formula  symmetry  system  functional  remark  result
Cd2Ge2As3P  C2  Cd vacancy  DD-RSH-CAM  -  trap level Et − Ev (0/2-) 0.13 eV; trap depth Ec − Et (0/2-) 0.76 eV
Cd2HgTe2Se  No. 36  mercury vacancy defect  r2SCAN+rVV10 with HSE06 band edges  -  trap level Et − Ev (2+/0) 0.02 eV; trap depth Ec − Et (2+/0) 0.99 eV; trap level Et − Ev (0/2-) 0.40 eV; trap depth Ec − Et (0/2-) 0.61 eV
Na2PtSe2  Cmc21  Pt vacancy  r2SCAN with HSE06 band edges  further charges may be stable  trap level Et − Ev (-/2-) 0.83 eV; trap depth Ec − Et (-/2-) 1.00 eV
zincblende gallium(III) phosphide  -  phosphorus vacancy defect  DD-RSH-CAM  further charges may be stable  trap level Et − Ev (2-/3-) 2.23 eV; trap depth Ec − Et (2-/3-) 0.09 eV
CsHoCdTe3  Cmcm  Te vacancy, site 8f at 0 0.38 0.54  r2SCAN+rVV10 with HSE06 band edges  further charges may be stable; 4f levels left out  trap level Et − Ev (2+/+) 0.52 eV; trap depth Ec − Et (2+/+) 1.67 eV; trap level Et − Ev (+/0) 0.54 eV; trap depth Ec − Et (+/0) 1.65 eV
wurtz-kesterite SnCdAg2S4  -  substitutional aluminum on the tin site  HSE06  -  trap level Et − Ev (0/-) 0.15 eV; trap depth Ec − Et (0/-) 1.43 eV
Sc2CdSe4  No. 227  cadmium on the selenium site  r2SCAN+rVV10 with HSE06 band edges  -  trap level Et − Ev (2+/+) 1.30 eV; trap depth Ec − Et (2+/+) 0.06 eV; trap level Et − Ev (+/0) 1.34 eV; trap depth Ec − Et (+/0) 0.01 eV
BaGe2As2  No. 105  substitutional selenium on the arsenic site  HSE06  -  trap level Et − Ev (+/0) 0.69 eV; trap depth Ec − Et (+/0) 0.01 eV
B  Pnnm  interstitial H  r2SCAN with HSE06 band edges  -  trap level Et − Ev (+/0) 2.17 eV; trap depth Ec − Et (+/0) 0.04 eV; trap level Et − Ev (0/-) 2.18 eV; trap depth Ec − Et (0/-) 0.03 eV
stannite CdAg2GeSe4  -  substitutional antimony on the germanium site  r2SCAN+rVV10 with HSE06 band edges  -  trap level Et − Ev (+/0) 0.67 eV; trap depth Ec − Et (+/0) 0.20 eV
Sr4SeS3  No. 12  interstitial selenium  HSE06  -  trap level Et − Ev (2+/+) 0.34 eV; trap depth Ec − Et (2+/+) 2.93 eV; trap level Et − Ev (+/0) 0.36 eV; trap depth Ec − Et (+/0) 2.92 eV
palladium selenite (PdSeO3)  No. 11  substitutional carbon on the oxygen site, reduced coordinates (0.29, 0.25, 0.94), position 2e  r2SCAN+rVV10 with HSE06 band edges  further charges may be stable  trap level Et − Ev (0/-) 1.85 eV; trap depth Ec − Et (0/-) 0.99 eV
GaInZn3O6  No. 160  substitutional tin on the indium site  DD-RSH-CAM  -  trap level Et − Ev (+/0) 4.18 eV; trap depth Ec − Et (+/0) 0.03 eV
TaRhSr4O8  No. 65  oxygen vacancy defect, on the 4i (0, 0.16, 0) site  DD-RSH-CAM  further charges may be stable  trap level Et − Ev (2+/+) 1.74 eV; trap depth Ec − Et (2+/+) 3.42 eV; trap level Et − Ev (+/0) 2.63 eV; trap depth Ec − Et (+/0) 2.53 eV
scandium tantalate (ScTaO4)  No. 30  interstitial hydrogen  DD-RSH-CAM  -  trap level Et − Ev (+/0) 5.47 eV; trap depth Ec − Et (+/0) 0.89 eV; trap level Et − Ev (0/-) 5.50 eV; trap depth Ec − Et (0/-) 0.85 eV
trilithium hexafluoroaluminate (Li3AlF6)  No. 33  substitutional magnesium on the aluminum site  r2SCAN with HSE06 band edges  further charges may be stable  trap level Et − Ev (0/-) 3.32 eV; trap depth Ec − Et (0/-) 7.38 eV
Al4SbAs3  No. 215  antimony vacancy defect  HSE06  further charges may be stable  trap level Et − Ev (3+/+) 0.12 eV; trap depth Ec − Et (3+/+) 1.24 eV; trap level Et − Ev (+/-) 0.99 eV; trap depth Ec − Et (+/-) 0.37 eV
4H-silicon carbide  No. 186  substitutional vanadium on the silicon site adjacent to substitutional arsenic on the silicon site  HSE06  -  trap level Et − Ev (2+/+) 0.57 eV; trap depth Ec − Et (2+/+) 2.57 eV; trap level Et − Ev (+/0) 1.53 eV; trap depth Ec − Et (+/0) 1.61 eV
SrBaO2  No. 166  interstitial strontium  HSE06  further charges may be stable  trap level Et − Ev (2+/+) 3.97 eV; trap depth Ec − Et (2+/+) 0.03 eV; trap level Et − Ev (+/0) 4.00 eV; trap depth Ec − Et (+/0) 0.00 eV
BaLa2PtO5  P4/mbm  interstitial O  HSE06  further charges may be stable  trap level Et − Ev (0/-) 1.22 eV; trap depth Ec − Et (0/-) 2.45 eV; trap level Et − Ev (-/2-) 2.27 eV; trap depth Ec − Et (-/2-) 1.40 eV
ZnCdTe2  No. 8  interstitial hydrogen  DD-RSH-CAM  -  trap level Et − Ev (+/-) 1.18 eV; trap depth Ec − Et (+/-) 1.10 eV
Os2Mg4LiH13  No. 194  hydrogen vacancy defect, on the 2b lattice site at 0, 0, 0.25  DD-RSH-CAM  further charges may be stable  trap level Et − Ev (+/0) 3.91 eV; trap depth Ec − Et (+/0) 1.90 eV; trap level Et − Ev (0/-) 4.10 eV; trap depth Ec − Et (0/-) 1.70 eV
Zn2SrAs2  No. 164  substitutional aluminum on the zinc site  DD-RSH-CAM  -  trap level Et − Ev (+/0) 1.32 eV; trap depth Ec − Et (+/0) 0.00 eV
Zn2HgMgS4  No. 121  zinc on the magnesium site  HSE06  further charges may be stable  trap level Et − Ev (2+/0) 0.14 eV; trap depth Ec − Et (2+/0) 2.54 eV
carbon (C)  No. 227  hydrogen-phosphorus pair (H_i–P_C)  HSE06  -  trap level Et − Ev (+/0) 1.59 eV; trap depth Ec − Et (+/0) 3.72 eV
AgGaP2Se6  P-31c  Ag vacancy  r2SCAN+rVV10 with HSE06 band edges  further charges may be stable  trap level Et − Ev (0/-) 0.50 eV; trap depth Ec − Et (0/-) 0.86 eV
NaAuI4O12  No. 1  gold vacancy defect  HSE06  further charges may be stable  trap level Et − Ev (3+/+) 0.47 eV; trap depth Ec − Et (3+/+) 3.13 eV; trap level Et − Ev (+/-) 2.35 eV; trap depth Ec − Et (+/-) 1.24 eV; trap level Et − Ev (-/3-) 2.52 eV; trap depth Ec − Et (-/3-) 1.07 eV
PZT 50/50 (Pb2ZrTiO6)  No. 160  substitutional vanadium on the zirconium site  HSE06  -  trap level Et − Ev (+/0) 1.75 eV; trap depth Ec − Et (+/0) 2.15 eV; trap level Et − Ev (0/-) 2.23 eV; trap depth Ec − Et (0/-) 1.67 eV; trap level Et − Ev (-/2-) 2.96 eV; trap depth Ec − Et (-/2-) 0.94 eV
tellurium dioxide (TeO2)  No. 43  substitutional sulfur on the oxygen site  HSE06  -  trap level Et − Ev (4+/0) 1.61 eV; trap depth Ec − Et (4+/0) 2.79 eV
gallium monoxide (GaO)  No. 92  substitutional chlorine on the oxygen site  r2SCAN with HSE06 band edges  -  trap level Et − Ev (+/-) 3.08 eV; trap depth Ec − Et (+/-) 1.79 eV
AgZnPS4  Pna21  S on Zn's site  r2SCAN with HSE06 band edges  -  trap level Et − Ev (2+/+) 0.07 eV; trap depth Ec − Et (2+/+) 3.32 eV; trap level Et − Ev (+/0) 0.37 eV; trap depth Ec − Et (+/0) 3.02 eV; trap level Et − Ev (-/2-) 2.10 eV; trap depth Ec − Et (-/2-) 1.29 eV
lanthanum fluorocarbonate (La(CO3)F)  No. 189  oxygen vacancy defect, Wyckoff site 3g, x = 0.42, y = 0, z = 0.5  DD-RSH-CAM  The perfect crystal gains by a distortion that a defect or a carrier set off in another calculation, so it is probably unstable at 0 K, and these numbers are for the undistorted form  trap level Et − Ev (2+/+) 4.21 eV; trap depth Ec − Et (2+/+) 5.02 eV; trap level Et − Ev (+/0) 4.52 eV; trap depth Ec − Et (+/0) 4.71 eV; trap level Et − Ev (0/-) 7.46 eV; trap depth Ec − Et (0/-) 1.77 eV